crystal & symmetry & theory & remark & highest zone-center phonon frequency [cm-1] \\
\hline
YRhCuSi2 & I-4m2 & HSE & without LO-TO splitting & 411 \\